Computed values

According to r2SCAN-L, a zinc-for-aluminum substitution (next to 8 Al, 2 Nb, 1 Ta and 1 W) in orthorhombic TaNbWAl$_9$ (Fmm2) (substitution level 1/27) has a density of states N(E) averaged over approximately E$_F$ ± 0.4 eV of 0.266 states/eV per atom. According to PBEsol, a (110)-oriented film of Na$_2$LiCoH$_6$ (about 7 Å thick, with fluorine in place of the outermost hydrogen) has an IP of 5.27 eV. According to MACE-MPA-0+D3(BJ) (machine-learned potential), the (0 1 0) facet of monoclinic BaWN$_3$ (C2/m) (t$_{film}$ = 7.7 Å) has a γ$_{surf}$ of 0.91 J m⁻². According to r2SCAN, the (1 0 0) facet of monoclinic Hf$_2$Ta$_3$VC$_6$ (C2/m) (t$_{film}$ = 9.4 Å) has a calculated E$_{gap}$ of 0.00 eV. At the PBEsol level, the neutral sulfur self-interstitial in monoclinic NaAuS$_2$O$_8$ (P2$_1$/c) (pure-element reservoirs, 48-atom supercell) shows a formation enthalpy of 1.57 eV. According to PBEsol, a neutral niobium antisite on the tantalum site (next to 8 Nb) in tetragonal ordered Ta$_{0.6}$Nb$_{0.4}$ (I4/mmm) (calculated in a cell of 25 atoms) has a density of states N(E) averaged over approximately E$_F$ ± 0.4 eV of 1.355 states/eV per atom. According to HSE06, a neutral Ti-on-Mg antisite in Mg2TiIn3S8 (R-3m) (28-atom cell, from the pure elements) (remark: doubtful: it includes the strain energy of another functional's geometry) has a formation enthalpy of 0.69 eV. According to r2SCAN, a neutral interstitial argon atom in orthorhombic Li$_3$ClI$_2$ (Imm2) (pure-element reservoirs, 30-atom supercell) has a formation enthalpy of 0.97 eV. According to MGGAC, a manganese-for-magnesium substitution in tetragonal MgGeP$_2$ (I-42d) (substitution level 1/8) has a cell spin magnetic moment of 4.983 μ_B and a largest local magnetic moment (spin contribution) of 4.339 μ_B. At the LDA level, a tellurium-for-chlorine substitution in monoclinic CdC$_4$N$_2$H$_4$Cl$_2$ (C2/m) (substitution level 1/4) (remark: doubtful: the k-mesh, or the interpolation on it, may be too coarse) shows a cell spin magnetic moment of 0.333 μ_B and a largest local magnetic moment (spin contribution) of 0.189 μ_B. At the r2SCAN level, Zn substituting for Ge (6-fold site) in titanite-type CaGe2O5 (C2/c) (1 in 8) shows a substitution energy E$_{sub}$ of 4.53 eV. According to rMS-RPBEl, the (11-20) surface of CsCeS2 (R-3m) (4.2 Å film) has a conduction band minimum below the vacuum level of 1.95 eV.